Simulation summary

hybrid DFT (HSE06) predicts that a vacancy on the silicon sublattice neighboring gallium at the silicon position in 4H-SiC [P6₃mc] (hexagonal–hexagonal Si site pair, spin magnetic moment per defect of 2 μB at charge -1 and 3 μB at charge -2) (remark: the same atoms are lower as another defect; the spin is unsure; may be a broken-symmetry spin state; the pair isn't bound at some charges) has a transition level above valence band (-1/-2) of 1.74 eV and a transition level below conduction band (-1/-2) of 1.40 eV.
hybrid DFT (HSE06) predicts that chromium at the aluminum position in ordered In₀.₂₅Al₀.₇₅P [P-43m] (ordered alloy) (remark: less sure for a partly filled d or f shell; the host's gap may be too narrow; this method missed its lab check) has a transition level above valence band (+1/0) of 0.28 eV, a transition level below conduction band (+1/0) of 2.12 eV, a transition level above valence band (0/-1) of 1.27 eV and a transition level below conduction band (0/-1) of 1.13 eV.
hybrid DFT (HSE06) predicts that C on O's site in hexagonal La2O3 [P-3m1] (net spin 1 μB at charge +1 and 2 μB at charge 0, in a metastable form at charge +1) (remark: one charge is never the lowest (negative U); a lower electronic state was found) has a transition level above valence band (+1/0) of 1.73 eV and a transition level below conduction band (+1/0) of 3.51 eV.
DD-RSH-CAM gives K on Zn's site in MgZnO2 [Pmc21] (an ordered alloy) (remark: the host's gap may be too wide; this method missed its lab check) a transition level above valence band (+1/0) of 2.01 eV, a transition level below conduction band (+1/0) of 3.72 eV, a transition level above valence band (0/-1) of 2.53 eV and a transition level below conduction band (0/-1) of 3.20 eV.
r2SCAN with HSE06 band edges predicts that iridium at the silicon position in Si₂CN₄ [Aea2] (remark: spin-orbit coupling matters here, and is left out; less sure for a partly filled d or f shell; the host's gap may be too narrow) has a transition level above valence band (+1/0) of 1.54 eV, a transition level below conduction band (+1/0) of 4.23 eV, a transition level above valence band (0/-1) of 2.74 eV, a transition level below conduction band (0/-1) of 3.04 eV, a transition level above valence band (-1/-2) of 4.18 eV and a transition level below conduction band (-1/-2) of 1.59 eV.
rev-vdW-DF2 gives Zn_S defect in a free-standing 2H-WS₂ monolayer (remark: such values missed their lab check) a transition level above valence band (+1/0) of 0.28 eV, a transition level below conduction band (+1/0) of 1.59 eV, a transition level relative to the vacuum level (+1/0) of -5.65 eV, a transition level above valence band (0/-1) of 1.44 eV, a transition level below conduction band (0/-1) of 0.42 eV and a transition level relative to the vacuum level (0/-1) of -4.49 eV.
G0W0@r2SCAN + r2SCAN relaxation energies gives Pt on Y's site in rhombohedral YOF [R-3m] (remark: spin-orbit coupling matters here, and is left out; less sure for a partly filled d or f shell; the carriers may be the host's own; a charge may not be stable; the host's gap may be too narrow; not converged with the cell's size; not checked against measurements) a transition level above valence band (+3/+2) of 0.66 eV.
DD-PBE0 on r2SCAN geometries gives an additional rhodium atom in the amorphous GeSe matrix (ground-state site in each structural model, averaged over models) (remark: not checked against measurements; a learned potential made the glass) a transition level above valence band (+3/+1) of 0.27 eV and a transition level above valence band (+1/0) of 0.69 eV.